DFT results

* triclinic C<sub>11</sub>H<sub>11</sub>IN<sub>2</sub>O<sub>2</sub> (space group P-1): r2SCAN+rVV10 per-atom electron population of the occupied C(2p) states 2.7, centroid of the occupied C 2p PDOS (E<sub>VBM</sub> = 0) -5.19 eV, per-atom electron population of the occupied H(1s) states 0.6, centroid of the occupied H 1s PDOS (E<sub>VBM</sub> = 0) -5.64 eV, per-atom electron population of the occupied O(2p) states 4.6, centroid of the occupied O 2p PDOS (E<sub>VBM</sub> = 0) -3.71 eV
* MgAl2VO6 (space group P1): r2SCAN+U electron effective mass m<sub>n</sub>* (density of states) 8.0 m_e, effective conduction band density of states (300 K) 5.7e+20 per cm³, energy difference from the first conduction band to the next with the same spin 0.09 eV, energy offset to the CBM of the other spin channel 0.77 eV, effective hole mass 13 m_e, valence band DOS mass 13 m_e
* Na7Co2O6 (space group Cc): r2SCAN+U electron effective mass m<sub>n</sub>* (density of states) 28 m_e, effective conduction band density of states (300 K) 3.6e+21 per cm³, energy difference from the first conduction band to the next with the same spin 0.00 eV, energy offset to the CBM of the other spin channel 0.69 eV, valence band DOS mass 18 m_e, effective density of states in the valence band at 300 K 1.9e+21 per cm³
* rhombohedral BaIn<sub>2</sub>As<sub>2</sub> (space group R-3m): r2SCAN+rVV10 real part ε<sub>1</sub> of the complex permittivity for 633 nm light 19, Im(ε) at 633 nm 7.0
* tetragonal Rh<sub>3</sub>CuGa<sub>4</sub> (space group I4/mmm): DFT-r2SCAN ρλ figure of merit along the worst transport axis 25.5 ×10⁻¹⁶ Ω m²
* AlCrRhO6 (space group P42nm): DFT-r2SCAN per-atom electron population of the occupied Al(3p) states 0.6, mean energy of the filled aluminum 3p states measured from the Fermi level -4.98 eV, per-atom electron population of the occupied Cr(3d) states 3.9, mean energy of the filled chromium 3d states measured from the Fermi level -3.31 eV, per-atom electron population of the occupied Rh(4d) states 6.8, mean energy of the filled rhodium 4d states measured from the Fermi level -3.51 eV
* Li2ScNpSe4 (space group P2/m): DFT-r2SCAN volume per atom 23 A^3/atom
* triclinic potassium trifluorostannate(II) (space group P-1): r2SCAN shifted to the HSE06 gap n at 589 nm along the indicatrix axis 39° from the crystallographic c axis 1.67, refractive index at 589 nm for light polarized at 9° to a 1.72, index of refraction at 589 nm along a principal axis tilted 46° from b 1.73
* monoclinic aluminum monoselenide (space group C2/m): r2SCAN+rVV10 valence band DOS mass 2.0 m_e, effective density of states in the valence band at 300 K 7.2e+19 per cm³, ΔE(VB1–VB2) 0.40 eV
* cubic VMnFeIr (space group F-43m): DFT-r2SCAN V-projected spin moment magnitude from a calculation with spin-orbit coupling 0.80 μB, Mn-projected spin moment magnitude from a calculation with spin-orbit coupling 3.46 μB, Fe-projected spin moment magnitude from a calculation with spin-orbit coupling 2.27 μB, Ir-projected spin moment magnitude from a calculation with spin-orbit coupling 0.33 μB, net spin magnetisation including spin-orbit coupling 5.01 μB per formula unit
* tetragonal Ti<sub>4</sub>Mn<sub>3</sub>Au (space group P4/mmm): DFT-r2SCAN DOS(E<sub>F</sub>) 0.62 per eV per atom
* tetragonal ordered Mg<sub>0.5</sub>Zn<sub>0.5</sub>SiAs<sub>2</sub> (space group I-4): DFT-HSE06 theoretical min. direct gap 1.81 eV, theoretical E<sub>g</sub>^SOC 1.76 eV
* orthorhombic LiAcVN<sub>3</sub> (space group Cmcm): r2SCAN shifted to the HSE06 gap theoretical absorption edge offset above E<sub>g</sub> 0.33 eV, photon energy hν at the 10 per micron onset of direct absorption 2.20 eV, coefficient of direct absorption for 589 nm light 8.2 per μm, photovoltaic efficiency limit of a 0.5 μm film from direct optical transitions 21.4 %
* HfRh5As (space group P4/mmm): DFT-r2SCAN wavelength of the dip in R(λ) 660 nm, R<sub>min</sub> at the reflectivity dip 50 %
* monoclinic Y<sub>3</sub>In<sub>2</sub>Ga<sub>2</sub> (space group C2/m): DFT-r2SCAN Ga quadrupolar coupling constant C<sub>Q</sub> (absolute value) 12.8 MHz, highest NQR transition frequency for Ga 6.58 MHz
* orthorhombic Mg<sub>5</sub>Au<sub>6</sub>Ge (space group Cmmm): DFT-r2SCAN DOS(E<sub>F</sub>) 0.29 per eV per atom